DFT results

At the r2SCAN level, La2MnO2Se2 (Ibam) shows a magnetization M of 0.00 Bohr magnetons per atom.
At the the Bethe-Salpeter equation (on r²SCAN's bands) level, cubic MoSBr (F-43m, cubic) (gap: HSE06) shows an Eb^BSE (lowest singlet exciton) of 0.300 eV and an exciton singlet–triplet splitting of 85.4 meV.
According to r2SCAN, LuTaO4 (P21) has a formation enthalpy of -3.46 eV atom⁻¹.
At the the learned potential PET-MAD, at its own relaxed structure and not DFT's level, orthorhombic Ba₄CaPtTl₂ (Fmmm, orthorhombic) shows a MLIP-relaxed volume of 39.12 Å³/atom, a MLFF-predicted E_form after MLFF relaxation of -0.556 eV atom⁻¹ and a formation energy with respect to competing phases, with relaxations and energies from the same ML interatomic potential of 44 meV atom⁻¹.
At the r2SCAN level, orthorhombic LaCu₄F₁₂ (Immm, orthorhombic) shows a formation enthalpy of -2.37 eV atom⁻¹.
According to PBE, monoclinic Eu₂Os₃B₅ (C2, monoclinic) has a largest local moment of 6.54 μB, a magnetisation μ0M of 0.00 T, an absolute value of the spin polarization at EF of 0.0 % and a ferromagnetic stabilization energy relative to the lowest competing magnetic order of -1 meV per magnetic atom.
According to r2SCAN, orthorhombic K₂RuNbO₆ (Imma, orthorhombic) has a largest local moment of 1.48 μB, a magnetisation μ0M of 0.00 T and a ferromagnetic stabilization energy relative to the lowest competing magnetic order of -25.2 meV per magnetic atom.
At the HSE06 level, monoclinic BiCdO₂Cl (P2₁/m, monoclinic) shows an electronic part of the relative permittivity (εel) of 4.04, a min ω_opt(Γ) of 62 cm-1 and an ω_max(Γ) with LO–TO splitting of 583 cm-1.